Formula	Symmetry	Functional	Optical dielectric constant (real part, 633 nm)	Imaginary part of the dielectric function at 633 nm
HfCoCu	Cmcm	DFT-r2SCAN	-0.27	24
Ba2Au7Ge	P-4m2	DFT-r2SCAN	-4.5	22
SrCaGa2	Cmcm	DFT-r2SCAN	-3.8	15
Ti2RuZn	P4/mmm	DFT-r2SCAN	2.3	28
antiperovskite Er3AlC	-	DFT-r2SCAN	12	14
LaPdGa3	I4mm	DFT-r2SCAN	-7.0	19
La2Pd4AuP3	P-4m2	DFT-r2SCAN	2.7	12
TaIr2Pd	P4/mmm	DFT-r2SCAN	24	30
YCu	Pm-3m	DFT-r2SCAN	-3.2	5.3
PdRh5Te8	F-43m	DFT-r2SCAN	5.2	17
SrCa3Ga2	Pmc21	DFT-r2SCAN	-3.1	17
Sc5TiPd6	Immm	DFT-r2SCAN	-5.6	6.5
NiAuGa4	P4/mmm	DFT-r2SCAN	-5.0	15
Ca2Pd6BAs	Pmmn	DFT-r2SCAN	-2.5	12
BaLa4Sb5	Immm	r2SCAN+rVV10	5.6	7.1
Sc4Rh3Ag	P4/mmm	DFT-r2SCAN	-5.6	9.0
Ca6AgGa5	Cmmm	DFT-r2SCAN	-8.8	11
ZrTi2Pd9	P4/mmm	DFT-r2SCAN	12	50
Y5InTe4	I4/m	r2SCAN+rVV10	2.0	9.9
SrCaPdAg	Amm2	DFT-r2SCAN	-8.2	13
Sr6P2ON	C2/m	r2SCAN+rVV10	4.4	0.41
UFeGeN	P4/nmm	DFT-r2SCAN	6.3	15
ScFeCoB2	I-4m2	DFT-r2SCAN	-3.9	23
Sr2Eu(AsO4)2	R-3m	DFT-r2SCAN	3.5	0.32
LaPt6Ge3Si	P-6m2	DFT-r2SCAN	3.2	18
Ca4Au2Ge	R-3m	DFT-r2SCAN	-7.4	20
TiAl	Cmcm	DFT-r2SCAN	3.2	18
Sc2Mg2Zn15	R-3m	DFT-r2SCAN	3.0	32
CrB-type VB	-	DFT-r2SCAN	-0.02	20
SrMg3Cu	Pm-3m	DFT-r2SCAN	-4.4	24
BiNiTe	P3m1	r2SCAN+rVV10	-0.90	25
Ta4CoP	P4/mcc	DFT-r2SCAN	9.8	30